DFT results

[r2SCAN+rVV10 with HSE06 band edges] tetragonal BiOI(001)/cubic AgBr(100) heterojunction: valence band step from the substrate to the film = -1.55 eV, conduction band step from the substrate to the film = -1.48 eV
[r2SCAN+rVV10 with HSE06 band edges] Fm-3m BaF2(110) on P3221 SiO2(01-11): valence band step from the substrate to the film = 1.29 eV, conduction band step from the substrate to the film = 2.26 eV
[r2SCAN+rVV10 with HSE06 band edges] monoclinic HfZrO4(001) [ferroelectric hafnia (100)]/cubic RbBr(100) heterojunction: valence band step from the substrate to the film = -0.579 eV, conduction band step from the substrate to the film = -0.220 eV
[r2SCAN+rVV10 with HSE06 band edges] trigonal ZrSe2(0001)/cubic Si(111) heterojunction: valence band step from the substrate to the film = 0.278 eV, conduction band step from the substrate to the film = 0.00804 eV
[r2SCAN+rVV10 with HSE06 band edges] Fm-3m CaS(100) on Pm-3m BaSnO3(100), fit 3: valence band step from the substrate to the film = 0.949 eV, conduction band step from the substrate to the film = 1.76 eV
[r2SCAN+rVV10 with HSE06 band edges] cubic Sc2O3(100)/orthorhombic SrCO3(101) heterojunction: valence band step from the substrate to the film = 0.724 eV, conduction band step from the substrate to the film = 0.00726 eV
[r2SCAN+rVV10 with HSE06 band edges] tetragonal SnO2(100)/monoclinic As2Te3(001) heterojunction: valence band step from the substrate to the film = -3.26 eV, conduction band step from the substrate to the film = -1.07 eV
[r2SCAN+rVV10 with HSE06 band edges] orthorhombic Bi2MoO6(120)/γ-Ca2GeO4(100) heterojunction: valence band step from the substrate to the film = 0.544 eV, conduction band step from the substrate to the film = -1.86 eV
[r2SCAN+rVV10 with HSE06 band edges] Fm-3m Li2O(111) on P-3m1 MgO2H2(0001): valence band step from the substrate to the film = 1.21 eV, conduction band step from the substrate to the film = 1.33 eV
[r2SCAN+rVV10 with HSE06 band edges] Fm-3m SrF2(111) on P42/nmc HfO2(001), fit 3: valence band step from the substrate to the film = -2.35 eV, conduction band step from the substrate to the film = 0.416 eV
[r2SCAN+rVV10 with HSE06 band edges] tetragonal AgGaS2(101)/cubic ZnSe(110) heterojunction: valence band step from the substrate to the film = -0.205 eV, conduction band step from the substrate to the film = -0.275 eV
[r2SCAN+rVV10 with HSE06 band edges] cubic Li2Te(110)/antifluorite Na2Te(110) heterojunction, coincidence cell 3: valence band step from the substrate to the film = 0.0569 eV, conduction band step from the substrate to the film = 0.257 eV
[r2SCAN+rVV10 with HSE06 band edges] cubic LiBr(100)/orthorhombic Ca2Ga2O5(110) heterojunction: valence band step from the substrate to the film = -1.69 eV, conduction band step from the substrate to the film = 0.437 eV
[r2SCAN+rVV10 with HSE06 band edges] cubic KCl(100)/defect chalcopyrite ZnIn2Te4(001) heterojunction, coincidence cell 2: valence band step from the substrate to the film = -3.70 eV, conduction band step from the substrate to the film = 1.45 eV
[r2SCAN+rVV10 with HSE06 band edges] monoclinic HfZrO4(001) [ferroelectric hafnia (100)]/tetragonal Sr4As2O(001) heterojunction: valence band step from the substrate to the film = -3.52 eV, conduction band step from the substrate to the film = 0.455 eV
[r2SCAN+rVV10 with HSE06 band edges] P-3m1 MgCl2(0001) on F-43m AlSb(110): valence band step from the substrate to the film = -3.91 eV, conduction band step from the substrate to the film = 1.53 eV
[r2SCAN+rVV10 with HSE06 band edges] rhombohedral SrNiF6(10-10)/tetragonal SnO2(110) heterojunction: valence band step from the substrate to the film = -2.36 eV, conduction band step from the substrate to the film = -1.38 eV
[r2SCAN+rVV10 with HSE06 band edges] tetragonal K2PtCl4(201)/orthorhombic Rb2PtS2(001) heterojunction: valence band step from the substrate to the film = -2.05 eV, conduction band step from the substrate to the film = -1.39 eV
[r2SCAN+rVV10 with HSE06 band edges] γ-Mg2GeO4(110)/monoclinic BiScO3(010) heterojunction: valence band step from the substrate to the film = -0.922 eV, conduction band step from the substrate to the film = 0.741 eV
[r2SCAN+rVV10 with HSE06 band edges] B3 BeTe(110)/orthorhombic AlInN2(010) [wurtzite (10-10)] heterojunction, coincidence cell 3: valence band step from the substrate to the film = 1.41 eV, conduction band step from the substrate to the film = 1.28 eV
[r2SCAN+rVV10 with HSE06 band edges] B1 KF(100)/cubic MgSe(100) heterojunction, coincidence cell 2: valence band step from the substrate to the film = -5.19 eV, conduction band step from the substrate to the film = 0.676 eV
[r2SCAN+rVV10 with HSE06 band edges] tetragonal MgF2(110)/orthorhombic KO(110) heterojunction, coincidence cell 3: valence band step from the substrate to the film = -5.03 eV, conduction band step from the substrate to the film = 0.361 eV
[r2SCAN+rVV10 with HSE06 band edges] orthorhombic Si2N2O(110)/cubic C(100) heterojunction: valence band step from the substrate to the film = -1.60 eV, conduction band step from the substrate to the film = -0.254 eV
[r2SCAN+rVV10 with HSE06 band edges] cubic Xe(111)/trigonal SrMg2Bi2(0001) heterojunction: valence band step from the substrate to the film = -4.79 eV, conduction band step from the substrate to the film = 1.62 eV
[r2SCAN+rVV10 with HSE06 band edges] cubic MgS(100)/monoclinic Zn2V2O7(110) heterojunction: valence band step from the substrate to the film = 2.02 eV, conduction band step from the substrate to the film = 2.40 eV
[r2SCAN+rVV10 with HSE06 band edges] P42/mnm ZnF2(100) on I-42d AgInTe2(110): valence band step from the substrate to the film = -4.35 eV, conduction band step from the substrate to the film = 1.00 eV
[r2SCAN+rVV10 with HSE06 band edges] trigonal MgCl2(0001)/rhombohedral InGaZnO4(11-20) heterojunction: valence band step from the substrate to the film = -1.98 eV, conduction band step from the substrate to the film = 2.04 eV
[r2SCAN+rVV10 with HSE06 band edges] orthorhombic Zn2SnO4(011) [spinel (111)]/cubic ZnGa2O4(111) heterojunction, coincidence cell 2: valence band step from the substrate to the film = -0.564 eV, conduction band step from the substrate to the film = -2.17 eV
[r2SCAN+rVV10 with HSE06 band edges] Pbcm PbO(100) on C2/c Nb2O5(100): valence band step from the substrate to the film = 3.34 eV, conduction band step from the substrate to the film = 2.13 eV
[r2SCAN+rVV10 with HSE06 band edges] cubic CdF2(111)/antifluorite Na2Te(111) heterojunction: valence band step from the substrate to the film = -4.18 eV, conduction band step from the substrate to the film = -1.67 eV
[r2SCAN+rVV10 with HSE06 band edges] cubic CaO(100)/tetragonal La2O2Te(101) heterojunction: valence band step from the substrate to the film = -2.01 eV, conduction band step from the substrate to the film = 0.687 eV
[r2SCAN+rVV10 with HSE06 band edges] orthorhombic SiS2(110)/monoclinic ZrS3(001) heterojunction: valence band step from the substrate to the film = -0.297 eV, conduction band step from the substrate to the film = 1.61 eV